First-principles data

amorphous InGaZnO4, Zn atom (bonded to 5 O; to 6 O without the defect; 2.57 Å from the defect) at an O vacancy holding two H (charge +2; as one H on metal and a hydroxyl; the missing O was bonded to 1 In, 1 Ga and 1 Zn; nearest metals Ga at 1.8 Å, In at 2.4 Å, Zn at 2.5 Å, Zn at 3.0 Å and Ga at 3.6 Å) by r²SCAN (remark: such values missed their lab check; a learned potential made the glass) -> quadrupole coupling C_Q of ⁶⁷Zn -23.6 MHz, field-gradient asymmetry η 0.43